First-principles data

r2SCAN+rVV10 run on periodic bulk crystal of AlF₃ in R-3c, etch reaction AlF3(s) + H2O(g) → AlF2(OH)(g) + HF(g) finished: overall reaction energy per atom removed = 3.88 eV
GGA-PBEsol run on perovskite BaTiO3 with 1 C for Ti in 8 formula units, stress-free, space group R3m (remark: not checked against measurements; functionals give different forms of the perovskite cell) finished: lowest optical phonon frequency at q = 0 (40-atom cell, no non-analytic correction) = 86 cm-1, maximum zone-center optical frequency ω_max for the 40-atom cell excluding LO-TO splitting = 1379 cm-1
GGA-PBEsol run on hydroxylated alpha-Al₂O₃ (0001) carrying 15.3 × 10¹⁴ bridging OH/cm², band of the bend of OH bonded to two Al (the 3rd highest in wavenumber of 4 such; one mode per cell) at the reacting site after the step O-H* + Si(nPr)Cl3 → O-Si(nPr)Cl2* + HCl, cell area 1.4 nm² (remark: not checked against measurements; the product may have lower forms; rough, from few k-points) finished: IIR per cell (in-plane, x + y) = 41 km/mol
GGA-PBEsol run on OH-terminated amorphous InGaZnO₄ (6.9 OH nm⁻²), band of the W-F stretch of F bonded to W (mixed with the bend of OH bonded to two Zn; the lower in wavenumber of 2 such; one mode per cell) at the reacting site before the step O-H* + O-WF5* → (O)2WF4* + HF (earlier: WF6 binds at O-H and loses F as HF), cell area 1.2 nm² (remark: one small patch, and a learned potential made the glass) finished: mean bond distance of the stretching bonds = 1.913 angstrom
r²SCAN run on an N dangling bond (backed by two Ga and one Al) with Se in place of the N near the interface of Si3N4 on the polar faces of Al0.25Ga0.75N, 1.1 Å into the Al0.25Ga0.75N from interface 2, the N face, (000-1), of Al0.25Ga0.75N against Si3N4 (remark: one site in one model; includes a wider rearrangement of the stack; not checked against measurements) finished: passivation reaction energy (negative if exothermic) exchanging atoms with trigonal Se and N2 molecules (Fermi level at mid-gap of Al0.25Ga0.75N) = -2.22 eV
HSE06-D3(BJ) on r2SCAN+rVV10 geometries run on parallel bilayer MoSi₂N₄ sliding AbBcBbA BcCaCcB → AbBcBbA CaAbAaC (sites lettered from the bottom, anions in capitals), P⊥ = 4 GPa, sites bottom → top, anions uppercase (remark: not checked against measurements) finished: change in electrostatic potential difference across the slab (vacuum above minus vacuum below) = -473.2 mV, switchable vertical polarization in 2D (half the absolute difference in areal dipole density between the two states) = 2.095 pC/m
transition-state theory on r2SCAN+rVV10 run on amorphous SiO₂ network averaging 1/6 OH group per Si atom (model stoichiometry Si₃₆O₇₅H₆), reaction Si-OH + CH3OH → Si-OCH3 + H2O of one molecule with one Si-OH bond, single site chosen for a low-energy product: bond length 1.62 Å, Si under attack bound to 4 O, departing O bound to 1 H and 1 Si with a bond angle of 115° (remark: not checked against measurements; the glass is a bond-switching model; no tunnelling or back reaction) finished: log10(A/s⁻¹) at 25 °C (ZPE term included in A) = 13.9, log10 rate coefficient (s⁻¹, molecule already at the bond, 400 °C) = 0.1, log10(r/s⁻¹) for the per-bond rate r at 400 °C and an equilibrium gas pressure of 1 bar = -4.1, log10(A/s⁻¹) at 400 °C (ZPE term included in A) = 13.0, log10 rate coefficient (s⁻¹, molecule already at the bond, 900 °C) = 5.4, log10(r/s⁻¹) for the per-bond rate r at 900 °C and an equilibrium gas pressure of 1 bar = -0.8
HSE06 ΔSCF on r2SCAN+rVV10 geometries run on HfO₂(1̄11) (monoclinic, hydroxylated, 2.3 terminal OH + 2.3 bridging OH + 2.3 H₂O per nm²), surface Hf atom (bonded to 7 O, and to O of the adsorbate; 2.3 Å below the adsorbate-free surface's top heavy atom) beside adsorbed atomic O, adsorption density 0.76 nm⁻² (remark: its lab check passed, but had no case like this; less sure for a transition metal in a compound) finished: ΔBE(Hf 4f7/2) vs. the substrate peak = 0.31 eV
LAK on r2SCAN geometries run on amorphous In-Ga-Zn oxide (In:Ga:Zn = 3:2:1), O atom (bonded to 3 In, 1 Ga and 1 Zn at 2.07 to 2.43 Å), defect-free, quenched sample 5 (remark: such values missed their lab check; a learned potential made the glass) finished: electric quadrupole coupling constant C_Q of the O-17 nucleus = 1.33 MHz
HSE06+D3(BJ) run on W substituting for Hf near the interface of amorphous HfO₂ on single-layer WSe₂, d = 3.4 Å from interface 1 into a-HfO₂, local coordination 6 × O (remark: one site in one model; one charge is only metastable; this method missed its lab check) finished: vertical -1→0 CTL above the VBM of 1L WSe₂ = 0.89 eV, energy gained by relaxing the defect in charge state 0 from the geometry of charge state -1 = 1.15 eV, mass-weighted atomic displacement on charge capture or emission, ΔQ (0/-1) = 5.4 amu^½ Å
r2SCAN+rVV10 run on α-cristobalite SiO₂(101) surface with 4.9 single silanol groups per nm², band of the O-H stretch of hydrogen-bonded OH bonded to Si (the higher in wavenumber of 2 such; one mode per cell) at the reacting site after the step Sn-O-H* + HfCl4 → Sn-O-HfCl3* + HCl (earlier: SnCl4 binds at O-H and loses Cl as HCl, then H2O replaces the grafted group's Cl with OH, releasing HCl (three times)), cell area 1.6 nm² (remark: not checked against measurements; the product may have lower forms) finished: infrared intensity per cell for polarization perpendicular to the surface = 120 km/mol
DD-r2SCAN run on HfZrO₄ in #7, magnesium–tungsten complex (MgHf–WHf), alloy with ordered site occupancies, energetically preferred defect structure taken separately for each charge (remark: the supercell may bias an open shell's anisotropy; not checked against measurements) finished: lowest principal value of the elastic dipole tensor for q = -2, EF = E_VBM (positive = expansive) = -4.7 eV, middle eigenvalue of the elastic dipole tensor, charge state -2, EF at the valence band maximum (positive for lattice expansion) = 1.4 eV, highest principal component of the elastic dipole tensor, P_max (charge state -2, Fermi level at the valence band maximum, positive for expansion of the host) = 3.0 eV
LAK on r2SCAN geometries run on amorphous Ga-Zn oxide (Ga:Zn = 5:1), O atom (bonded to 2 Ga and 1 Zn; 3.78 Å from the defect) at interstitial H (charge -1; as a hydroxyl; nearest metals Ga at 2.5 Å, Ga at 2.5 Å, Ga at 2.5 Å, Zn at 2.6 Å and Ga at 3.2 Å) (remark: such values missed their lab check; a learned potential made the glass; metals trap two of the electrons; the sign means little, as η is near 1) finished: electric quadrupole coupling constant C_Q of the O-17 nucleus = -4.13 MHz
r2SCAN ΔSCF on r2SCAN+rVV10 geometries run on hydroxylated monoclinic ZrO2(-111), with 4.5 bridging OH per nm², C atom (bonded to 2 H, C and Zn) of intact adsorbed ZnEt2, coverage 0.75 per nm² (remark: its lab check passed, but had no case like this; a bond of the surface opens) finished: C 1s BE (vs. E_vac of the adsorbate-free surface, one-point calibration to experiment) = 287.96 eV
ωB97M-V//ωB97X-D3(BJ) run on gas-phase dissociative electron attachment e⁻ + Co(C2Me2)(CO)2(NO) → Co(C2Me2)(CO)2 + NO⁻, C2Me2: 2-butyne (remark: not checked against measurements; spin-contaminated) finished: minimum energy thermochemically required for the reaction at 0 K = 0.72 eV
RPBE on rescaled r2SCAN geometries run on trigonal Ta₂N in #164, unsupported (0001) film with a thickness of 2.45 nm, made, 15 atomic layers, Ta termination top and bottom, bulk-truncated d12(Ta–N) = 1.26 Å finished: DOS at EF = 0.350 states/(eV atom)
rev-vdW-DF2 run on (110) face of bare tantalum, ordered monolayer of the carboxylic acid C7HF5O2 (R-COOH → RCOO* + ½ H2, R = pentafluorophenyl), grafting density 4.35 molecules/nm², 2 per simulation cell (remark: not checked against measurements) finished: work function of the bare surface = 4.99 eV
r²SCAN run on amorphous oxide with a metal composition of In:Ga:Zn = 1:3:6, Zn atom (bonded to 4 O; 3.61 Å from the defect) at an O vacancy holding one H (charge +1; as H on metal; the missing O was bonded to 1 Ga and 3 Zn; nearest metals Zn at 1.6 Å, Ga at 2.3 Å, Zn at 2.5 Å, Ga at 3.0 Å and Zn at 3.2 Å) (remark: not checked against measurements; a learned potential made the glass; without the cell's charged background, about 0.2 eV higher per unit of positive charge; with the core hole its sign may differ) finished: initial-state Zn 1s core-level shift (CLS) from the mean Zn binding energy in the defect-free film = 0.13 eV, initial-state Zn 1s core-level binding energy shift relative to the same atom in the defect-free structure = -0.21 eV
HSE06-D3(BJ)//r2SCAN+rVV10 run on GaF₃(011̄2) with one added GaF₃ unit, ligand transfer F* + SiCl2(CH3)2 → Cl* + SiFCl(CH3)2, which hands Cl to the added Ga atom (originally bonded to 6 F), 2.01 nm² surface cell (remark: not checked against measurements; includes a rearrangement after desorption; the product has a lower form) finished: E_des of the gaseous product = -0.15 eV
r2SCAN+rVV10 run on one In adatom on TiN(111) fully covered with NH at the bulk-continuation N sites (remark: an idealized termination) finished: shortest interatomic distance to N at the top of the lowest hopping barrier = 2.34 angstrom, elevation above the unadsorbed surface's outermost atom at the activated state of the easiest hop = 0.82 angstrom, QTAIM (Bader) charge at the saddle point of the lowest-barrier hop = 0.60 e, absolute Hirshfeld spin moment of the adatom at the saddle point of the easiest hop = 0.00 μ_B
HISS run on O vacancy in the interfacial region between Al₂O₃ and the As-terminated GaAs(001) substrate, 1.8 Å into the amorphous Al2O3 from interface 1, the upper As-terminated (001) face of GaAs against Al2O3, at a site bonded to 3 Al, Fermi level at the VBM of GaAs, against O2 molecules (remark: one site in one model; not checked against measurements) finished: defect formation energy in charge state 0 = 6.44 eV, defect formation energy in charge state -1 = 8.12 eV, defect formation energy in charge state -2 = 9.79 eV
LDA run on vacancy-compensated Nd-doped Pca2₁ HfO₂, Nd on 6.25% of cation sites and vacancies on 1.56% of O sites, (001) film, 0% biaxial strain, one Hf₃₀Nd₂O₆₃ SQS, lowest-barrier unconstrained switching path found, 32 f.u. (remark: not checked against measurements) finished: ΔEsw (switching barrier) = 36.9 meV per formula unit
DD-PBE0 on HSE06 geometries run on cubic C in #227, oxygen–sulfur complex (OC–SC), charge +1, spin 1/2, about Cs symmetry, nucleus: C with 4 C at 1.50 to 1.56 Å, 1.5 Å from the atom with the most spin finished: isotropic ¹³C hyperfine coupling constant = -15.9 MHz, b(¹³C) (where A∥ = a + 2b) = 0.84 MHz, integrated spin magnetization in the atom's Voronoi volume = -0.007 electrons
ωB97M-V/C-PCM//B3LYP-D4 run on reaction H₂O + [SiF₃(SiH₂BH₃)]⁻ = SiF₃(OH) + [SiH₃(BH₃)]⁻ (aqueous, as written), undissociated species, c = 1 mol/L, pure H2O as implicit solvent only (remark: checked against only a few measurements) finished: reaction Gibbs energy ΔrG at 25 °C = -96.3 kJ/mol